Simulation summary

- gas-phase reaction HfCpCl3 + cyclo[OSiH2OSiH2OSiH2] → Hf(OSiH2OSiH2OSiH2Cl)CpCl2, second reactant: a molecular model of a siloxane ring of three Si; surface modeled: silica: ωB97X-D3(BJ) Hirshfeld charge on the Hf in the product 0.63 e, Hirshfeld charge on the Si at the reaction site in the product 0.43 e
- S substituting for Mo at the coincidence interface of tetragonal MoSi2(110) with β-Si3N4(0001), one solute atom per 0.53 nm², matched at 3:1 surface cells, rotated by 29.9°, Si3N4 strained by 3.1% and 2.8%: DFT (r2SCAN) (remark: not checked against measurements; an idealized interface, with no sites tried inside the Si3N4) segregation energy from a substitutional site in bulk MoSi2 (negative if bound) (most stable site) -5.18 eV